Calculated properties

| Formula | Symmetry | Functional | Remark | Result |
|---|---|---|---|---|
| tetragonal Ce₃O₄Te | #123 | r²SCAN+U | - | net magnetic moment μ 0.2 μ_B/atom |
| tetragonal intermetallic Li₄RhPdTl₂ | #115 | DFT-r2SCAN | - | C_abs/V of a small sphere in water (400–700 nm) 32 μm²/μm³; C_abs/V of a small sphere in water (700–1350 nm) 3.9 μm²/μm³ |
| orthorhombic RbDy₂Ag₃Te₅ (rubidium dysprosium silver telluride) | #63 | r²SCAN+rVV10 shifted to the HSE06 gap | 4f levels left out | theoretical blueshift of the absorption onset from the bandgap 0.50 eV; direct absorption edge (α = 10 μm⁻¹) 2.51 eV; optical absorption coefficient for vertical transitions at a wavelength of 589 nm 1.7 per μm; ideal PCE at 0.5 μm absorber thickness (direct transitions only) 16.4 % |
| monoclinic Li₃LuBr₆ (lithium lutetium bromide) | #15 | r²SCAN+rVV10 | - | electron DOS effective mass 2.4 m₀; CB effective density of states at room temperature 9.3e+19 cm^-3; energy separation to the next conduction band 0.09 eV; effective hole mass 1.9 m₀; mdh* 3.0 m₀; hole effective density of states (Nv) at room temperature 1.3e+20 cm^-3 |
| double perovskite Tb₂NiMnO₆ | - | r²SCAN+U | - | elastic constant C11 298 GPa; elastic constant C12 156 GPa; elastic constant C13 128 GPa; elastic constant C22 292 GPa; elastic constant C23 140 GPa; elastic constant C33 325 GPa |
| tetragonal intermetallic Ti₄AuIn₃ | #123 | DFT-r2SCAN | - | bulk modulus K 109 GPa |
| monoclinic Na₅EuTaP₄ (sodium europium tantalum phosphide) | #9 | DFT-r2SCAN | - | absolute local spin moment on Eu including SOC 6.75 Bohr magnetons; total spin moment (SOC included) 6.98 μB per formula unit |
| monoclinic Li₂BaHfCl₈ (lithium barium hafnium chloride) | #12 | DFT-HSE06 | - | theoretical band gap Eg 4.8 eV |
| tetragonal intermetallic Hf₂MnGa | #123 | DFT-r2SCAN | - | interband part of Im ε(ω) at a photon energy of 0.5 eV 24; interband part of Im ε(ω) at a photon energy of 0.75 eV 17; interband part of Im ε(ω) at a photon energy of 1 eV 15; interband part of Im ε(ω) at a photon energy of 1.25 eV 17; interband part of Im ε(ω) at a photon energy of 1.5 eV 23; interband part of Im ε(ω) at a photon energy of 2 eV 30 |
| orthorhombic intermetallic Sc₆AuGa₅ | #65 | DFT-r2SCAN | - | DOS at the Fermi level (SOC included) 0.58 per eV per atom |
| tetragonal SmAsSe | #129 | DFT-r2SCAN | - | electric field gradient Vzz at As -35.3 ×10²¹ V/m²; quadrupole asymmetry parameter for arsenic 0.00; magnitude of CQ(As) 266 MHz; highest As NQR frequency 133 MHz; electric field gradient Vzz at Se -3.90 ×10²¹ V/m²; quadrupole asymmetry parameter for selenium 0.00 |
| monoclinic Rb₂YGaBr₆ (rubidium yttrium gallium bromide) | #14 | r²SCAN+rVV10 | - | volume per atom 35 Å³/atom |